First-principles data

Within DFT (LDA), tetragonal (P42/nmc) ZrO₂ co-doped with La on 12.5% and Si on 6.25% of the cation sites, with compensating vacancies on 3.12% of the O sites (fully relaxed Zr₂₆La₄Si₂O₆₂ supercell, one special quasi-random structure) (remark: the same calculation in r2SCAN+rVV10 missed its lab check; the polar phase is strongly distorted; the tetragonal cell is distorted, and is tetragonal only on average) is found to have a relative energy with respect to the ferroelectric Pca2_1 phase of -85.6 meV per formula unit.
Within B3LYP-D4/C-PCM with no outer waters, aqueous-phase [Ga(C₆H₄O₂)(H₂O)₄]+ (octahedral, singlet, ligand bound by 2 phenolic O; ligand, in any protonation state: catecholate) is found to have an O–H bond length for the most positively charged H of 0.973 Å, a zero-point energy (ZPE) of 492.6 kJ/mol and a ligancy of Ga of 6.